OH-terminated α-cristobalite SiO2(101) with 4.9 single Si-OH groups per nm², band of the antisymmetric deformation of CH3 bonded to N (8 modes per cell) at the reacting site after the step O-SiMe3* + SiH(NMe2)3 → O-SiH(NMe2)2* + SiMe3(NMe2) (earlier: SiMe3(NMe2) binds at O-H and loses NMe2 as HNMe2), 1.6 nm² surface cell by r²SCAN+rVV10 (remark: such values missed their lab check in r2SCAN+rVV10; the product may have lower forms) => harmonic freq. (intensity-weighted avg.) 1494 cm-1, harmonic wavenumber with deuterium substituted for hydrogen 1073 cm-1
HfO2(-111) (monoclinic, hydroxylated, terminal OH 2.3/nm², bridging OH 2.3/nm²), band of the antisymmetric Hf-O stretch of O bonded to two Hf and Ru (mixed with the antisymmetric Hf-O stretch of O bonded to three Hf and Ru; Ru-C stretch of CH bonded to two C and Ru; one mode per cell) at the reacting site after the step O-H* + RuCp2 → O-Ru(C5H5)* + CpH, 1.3 nm² surface cell by r²SCAN+rVV10 (remark: such values missed their lab check in r2SCAN+rVV10; the product may have lower forms; less sure, as it couples to atoms that were held) => harmonic wavenumber 432 cm-1, harmonic wavenumber with deuterium substituted for hydrogen 422 cm-1
zinc-blende GaP (F-43m), interstitial H, charge +1, C3v symmetry, local vibrational mode: the 3rd highest of 4, 2-fold degenerate, in a phonon gap by r²SCAN (remark: its lab check passed, but had no case like this; less sure, as it changed much with one k-point) => harmonic wavenumber 311 cm-1
OH-terminated α-Al2O3(0001) with 15.3 bridging OH nm⁻², band of the symmetric C-H stretch of CH3 bonded to Si (3 modes per cell) at the reacting site before the step O-SiMe3* + AlMe3 → O-AlMe2* + SiMe4 (earlier: SiMe3(NMe2) binds at O-H and loses NMe2 as HNMe2), 1.4 nm² surface cell by r²SCAN+rVV10 (remark: such values missed their lab check in r2SCAN+rVV10) => harmonic freq. (intensity-weighted avg.) 2998 cm-1, anharmonic vibrational frequency in the Morse approximation 2870 cm-1, harmonic wavenumber with deuterium substituted for hydrogen 2154 cm-1
H-passivated Si(100)-2×1 surface made up of H–Si–Si–H dimers, band of the Hf-N stretch of N bonded to two C and Hf (mixed with the rock of CH3 bonded to C; skeletal bend at N bonded to two C and Hf; one mode per cell) at the reacting site after the step Si-H* + Hf(NEt2)4 → Si-Hf(NEt2)3* + HNEt2, 1.2 nm² surface cell by rev-vdW-DF2 (remark: the product may have lower forms) => harmonic wavenumber 448 cm-1
4H-SiC (P63mc), phosphorus-for-carbon substitution paired with a magnesium-for-silicon substitution, 4H polytype, charge -1, C3v symmetry, local vibrational mode: the 3rd highest of 5, mostly of atoms other than the defect's Mg, 2-fold degenerate, in a phonon gap by r²SCAN (remark: its lab check passed, but had no case like this) => harmonic wavenumber 716 cm-1, harmonic mode frequency computed with fewer finite displacements for comparison across exchange-correlation functionals 718 cm-1, ω_harm (²⁶Mg substituted for ²⁴Mg at the defect Mg) 714 cm-1
bare Rh(111) surface, band of the N-N stretch of NH2 bonded to N and Rh (mixed with the wag of NH2 bonded to N and Rh; one mode per cell) at the reacting site after the step N2H4 → NHNH2* + H* (N2H4 dissociates at a bond to H), 1.0 nm² surface cell by r²SCAN+rVV10 (remark: such values missed their lab check in r2SCAN+rVV10; the product may have lower forms) => harmonic wavenumber 915 cm-1, harmonic wavenumber with deuterium substituted for hydrogen 905 cm-1
romarchite (SnO), hydrogen interstitial paired with a hydrogen interstitial, charge +2, C1 symmetry, local vibrational mode: the highest of 6, mainly a stretch of O-H by HSE06 at r²SCAN's lattice (remark: the structure may be metastable in r2SCAN) => harmonic wavenumber 3491 cm-1
(10-10) face of beta-Si3N4 carrying 4.5 NH2 sites and 4.5 NH sites per nm², band of the antisymmetric Hf-N stretch of N bonded to two C and Hf (mixed with the rock of CH3 bonded to N; one mode per cell) at the reacting site after the step N-H* + Hf(NMe2)4 → N-Hf(NMe2)3* + HNMe2, 1.3 nm² surface cell by rev-vdW-DF2 (remark: such values missed their lab check in r2SCAN+rVV10; the product may have lower forms; less sure, as it couples to atoms that were held) => harmonic wavenumber 502 cm-1
wurtzite AlN (P63mc), silicon-for-aluminum substitution paired with a calcium-for-aluminum substitution, charge +1, C1 symmetry, local vibrational mode: the only one, mainly a stretch of N-Si by PBEsol at r²SCAN's lattice (remark: may lie within the host's longitudinal optical band) => harmonic wavenumber 899 cm-1
Ru(0001) with 0.25 ML of O in hcp hollows, (2×2), band of the antisymmetric deformation of CH3 bonded to C (2 modes per cell) at the reacting site after the step Pt(MeCp)Me3 → Pt(MeCp)Me2* + Me*, 1.0 nm² surface cell by r²SCAN+rVV10 (remark: such values missed their lab check in r2SCAN+rVV10; the product may have lower forms) => harmonic freq. (intensity-weighted avg.) 1476 cm-1, harmonic wavenumber with deuterium substituted for hydrogen 1058 cm-1
cubic Y2O3 (Ia-3), hydrogen interstitial paired with a silicon-for-yttrium substitution, charge +2, C1 symmetry, local vibrational mode: the 2nd highest of 7, a bend or wag of H across its bond to O by RPBE at r²SCAN's lattice => harmonic wavenumber 946 cm-1